SnSi₂Te₆ (C2/c, monoclinic)
functional: r2SCAN+rVV10
hole eff. mass (c direction): 0.18 mₑ
hole effective mass perpendicular to the bc plane: 0.43 mₑ
hole effective mass along the b axis: 1.6 mₑ

copper cobalt chromium oxide (Cu₂CoCrO₄) (P3̄m1, trigonal)
functional: r2SCAN+U
in-plane (ab) hole effective mass: 3.2 mₑ

gallium vanadium oxide (GaV₃O₈) (Cm, monoclinic)
functional: r2SCAN+U
hole effective mass along the b axis: 2.4 mₑ
m_h at 3° to [100]: 2.7 mₑ
hole mass 3° off the ab-plane normal: 12 mₑ

CsLaFeZr6Cl18 (P-31c)
functional: r2SCAN+rVV10
hole eff. mass (c direction): 26 mₑ

K₄CdV₅O₁₅Cl (P4, tetragonal)
functional: r2SCAN meta-GGA
in-plane (ab) hole effective mass: 9.7 mₑ
hole eff. mass (c direction): 2.5 mₑ

Ga(HF₂)F₂ (C2/c, monoclinic)
functional: r2SCAN+rVV10
m_h at 4° to [100]: 1.2 mₑ
hole mass 4° off the ab-plane normal: 40 mₑ

actinium technetium oxide (Ac₂TcO₅) (I4/m, tetragonal)
functional: r2SCAN meta-GGA
in-plane (ab) hole effective mass: 11 mₑ
hole eff. mass (c direction): 2.1 mₑ

Sr₂Ti₆O₁₁N₂ (Cm, monoclinic)
functional: r2SCAN meta-GGA
hole effective mass along the b axis: 3.3 mₑ

C₃H₅N₄NaO₆ (P2₁/c, monoclinic)
functional: r2SCAN+rVV10
a-axis hole effective mass: 1.1 mₑ

potassium manganese selenide (K₂MnSe₂) (Ibam, orthorhombic)
functional: r2SCAN+rVV10
hole eff. mass (c direction): 2.6 mₑ
hole effective mass along the b axis: 10 mₑ
a-axis hole effective mass: 12 mₑ

francium hafnium sulfide (Fr₂HfS₃) (Cmcm, orthorhombic)
functional: r2SCAN+rVV10
hole eff. mass (c direction): 0.27 mₑ
hole effective mass along the b axis: 4.4 mₑ
a-axis hole effective mass: 34 mₑ

FeSi₄P₄ (P1, triclinic)
functional: r2SCAN meta-GGA
effective mass of holes at 35° to the ac-plane normal: 1.4 mₑ
hole band mass in a direction inclined at 34° to [001]: 2.6 mₑ
hole mass 34° off the bc-plane normal: 3.2 mₑ

calcium magnesium iron oxide (CaMg₁₄FeO₁₆) (Pmmm, orthorhombic)
functional: r2SCAN+U
a-axis hole effective mass: 9.5 mₑ
hole eff. mass (c direction): 35 mₑ

lithium silver cobalt fluoride (LiAgCo₂F₈) (Cmmm, orthorhombic)
functional: r2SCAN+U
a-axis hole effective mass: 0.19 mₑ
hole eff. mass (c direction): 2.7 mₑ

BaSiF (R3̄m, rhombohedral)
functional: r2SCAN meta-GGA
in-plane (ab) hole effective mass: 2.3 mₑ
hole eff. mass (c direction): 1.3 mₑ

thallium lead niobium sulfide (Tl₃Pb₂NbS₆) (C2/m, monoclinic)
functional: r2SCAN+rVV10
hole effective mass at 12° from [101]: 0.20 mₑ
hole effective mass along the b axis: 0.44 mₑ
hole effective mass at 15° from [101̄]: 0.49 mₑ